Calculated properties

Formula, Symmetry, Method, Result, experimental value
Fe5IrSi2, P-4m2, r2SCAN with spin–orbit coupling, anisotropy constant K -0.18 MJ/m³; magnetocrystalline anisotropy (MCA) -0.021 meV per magnetic atom, -
Co₂ZnSi, Fm3̄m, r2SCAN with spin–orbit coupling, anisotropy constant K -0.17 MJ/m³; magnetocrystalline anisotropy (MCA) -0.022 meV per magnetic atom, -
Co2Ni5Ir2, P-1, r2SCAN with spin–orbit coupling, anisotropy constant K 3.65 MJ/m³; magnetocrystalline anisotropy (MCA) 0.34 meV per magnetic atom; μ₀H_a 9.4 T; hardness parameter κ 2.20; upper limit of the energy product 188 kJ/m³, -
Cr₂C, P3̄m1, r2SCAN with spin–orbit coupling, anisotropy constant K 0.24 MJ/m³; magnetocrystalline anisotropy (MCA) 0.022 meV per magnetic atom, -
ordered CoIn₀.₂Al₀.₈, P4/mmm, r2SCAN with spin–orbit coupling, anisotropy constant K 0.20 MJ/m³; magnetocrystalline anisotropy (MCA) 0.031 meV per magnetic atom, -
Mn₄Co₃Rh, I4/mmm, r2SCAN with spin–orbit coupling, anisotropy constant K -0.21 MJ/m³; magnetocrystalline anisotropy (MCA) -0.018 meV per magnetic atom, -
CoNi, Pmma, r2SCAN with spin–orbit coupling, anisotropy constant K 0.56 MJ/m³; magnetocrystalline anisotropy (MCA) 0.037 meV per magnetic atom; μ₀H_a 0.98 T; hardness parameter κ 0.59; upper limit of the energy product 407 kJ/m³, "Co0.5Ni0.5 (alloy, Fm-3m): magnetic anisotropy constant = -0.0108 MJ/m³ (293 K, K1; composition in %)"
NaMn(CN)₃, R3̄, r2SCAN with spin–orbit coupling, anisotropy constant K 0.0087 MJ/m³; magnetocrystalline anisotropy (MCA) 0.0063 meV per magnetic atom, -
CrNiRu₃, P2₁/m, r2SCAN with spin–orbit coupling, anisotropy constant K 0.11 MJ/m³; magnetocrystalline anisotropy (MCA) 0.044 meV per magnetic atom, -
Mn₂CrAl, P4/mmm, r2SCAN with spin–orbit coupling, anisotropy constant K 0.075 MJ/m³; magnetocrystalline anisotropy (MCA) 0.0089 meV per magnetic atom; μ₀H_a 0.22 T; hardness parameter κ 0.36; upper limit of the energy product 110 kJ/m³, -
KBaRhO₃, C2/m, r2SCAN with spin–orbit coupling, anisotropy constant K 1.67 MJ/m³; magnetocrystalline anisotropy (MCA) 1.1 meV per magnetic atom, -
Ni6InTe2, I4mm, r2SCAN with spin–orbit coupling, anisotropy constant K 0.11 MJ/m³; magnetocrystalline anisotropy (MCA) 0.023 meV per magnetic atom, -
V₂AuAl, I4/mmm, r2SCAN with spin–orbit coupling, anisotropy constant K 0.27 MJ/m³; magnetocrystalline anisotropy (MCA) 0.050 meV per magnetic atom, -
Mn₂AgZn₉, P4/mmm, r2SCAN with spin–orbit coupling, anisotropy constant K 0.21 MJ/m³; magnetocrystalline anisotropy (MCA) 0.11 meV per magnetic atom, -
VNiCuZn, P4mm, r2SCAN with spin–orbit coupling, anisotropy constant K -0.060 MJ/m³; magnetocrystalline anisotropy (MCA) -0.018 meV per magnetic atom, -
Fe3Pt5, C2/c, r2SCAN with spin–orbit coupling, anisotropy constant K 1.11 MJ/m³; magnetocrystalline anisotropy (MCA) 0.27 meV per magnetic atom, -